We ran r2SCAN+rVV10 on the etch step (*O)3SiBr + H2O(g) → (*O)3Si(OH) + HBr(g) (H2O replacing Br) on α-cristobalite SiO2(101) with 4.9 single silanols per nm² (1.63 nm² cell) and found that its highest occupied eigenvalue of the reacted slab, referenced to the vacuum level, with no gas-phase products present is -8.32 eV, its lowest unoccupied orbital energy ε_LUMO of the slab relative to E_vac (post-step, any volatile product removed) is -1.60 eV and its change in outward dipole moment per cell after the reaction step and removal of any gaseous product, relative to the surface before the step is 0.03 e Å.
We ran r2SCAN+rVV10 on the etch step (*Si)GeCl3 + H2O(g) → *SiH + GeCl3(OH)(g) (H2O breaking the last Ge-Si back bond) on Si(111) with a monolayer of H (one on each outermost Si atom) (supercell cross-section 1.15 nm²) (remark: its k-points omit Γ, so the gap may be too wide) and found that its pre-reaction highest occupied energy level of the slab with respect to vacuum is -5.73 eV, its pre-reaction lowest unoccupied energy level of the slab with respect to vacuum is -4.30 eV and its highest occupied eigenvalue of the reacted slab, referenced to the vacuum level, with no gas-phase products present is -5.05 eV.
We ran r2SCAN+rVV10 on the reaction In (adatom) + Sb (top layer) → In (top layer) + Sb (adatom) (incorporation of an adatom) on clean Si(001)-2×1, with its top layer of Sb (slab area 2.36 nm² per cell) (remark: includes a rearrangement of the surface; its k-points omit Γ, so the gap may be too wide) and found that its highest occupied level of the slab (with In as an adatom, relative to vacuum) is -4.26 eV and its lowest unoccupied level of the slab (with In as an adatom, relative to vacuum) is -3.89 eV.
When the etch step (*Ge)(*GeH)(*Si)Si(OH) + HBr(g) → (*GeH)(*Si)SiBr(OH) + *GeH (HBr breaking the Si-Ge back bond) on Si0.5Ge0.5(100) surface with OH on the Si atom and H on the Ge atom of every dimer, on alternating sides of the dimer row (central Si, starting bonds to O/Si/Ge/Ge = 1.66/2.36/2.39/2.47 Å, dissociation of the 2.39 Å bond, 1.22 nm² per cell) is calculated with r2SCAN+rVV10 (remark: its k-points omit Γ, so the gap may be too wide; one random arrangement of the alloy), the pre-reaction highest occupied energy level of the slab with respect to vacuum is -4.72 eV and the pre-reaction lowest unoccupied energy level of the slab with respect to vacuum is -3.24 eV.
We ran r2SCAN+rVV10 on the reaction Te (adatom) + Ge (top layer) → Te (top layer) + Ge (adatom) (incorporation of an adatom) on clean Si(001)-2×1, with its top layer of Ge (2.36 nm² cell) (remark: includes a rearrangement of the surface; its k-points omit Γ, so the gap may be too wide) and found that its highest occupied level of the slab (with Te in the top layer, and the Ge atom that it displaced as an adatom nearby, relative to vacuum) is -5.18 eV and its lowest unoccupied level of the slab (with Te in the top layer, and the Ge atom that it displaced as an adatom nearby, relative to vacuum) is -4.44 eV.
We ran r2SCAN+rVV10 on the reaction MeOH → OMe* + H* (dissociative adsorption) on bare β-Si3N4(0001) (slab area 1.50 nm² per cell) and found that its vacuum-aligned highest occupied eigenvalue of the initial slab is -6.21 eV, its lowest unoccupied energy level of the starting slab with respect to vacuum is -3.34 eV and its change in the cell's outward dipole (with the products adsorbed, from the surface before the step) is 0.22 e Å.
We ran r2SCAN+rVV10 on an inhibitor layer of trimethoxy(propyl)silane (bound by Si(nPr)(OMe)3 + H* → SiC5H13O2* + CH4O) on amorphous HfO2 with 6.7 OH per nm² (1.19 nm² cell, 0.8 molecules per nm²) (remark: one patch of a glass that a learned potential made) and found that its vacuum-aligned highest occupied level of the slab is -5.46 eV and its lowest unoccupied level of the slab relative to vacuum is -1.18 eV.
When the (0001) surface of α-Al2O3 with 0.7 HCl per nm² adsorbed on the clean surface (1.37 nm^2 surface supercell) is calculated with HSE06//r2SCAN+rVV10, the highest occupied energy level of the slab with respect to vacuum is -7.85 eV and the LUMO energy of the slab with respect to the vacuum level is -1.81 eV.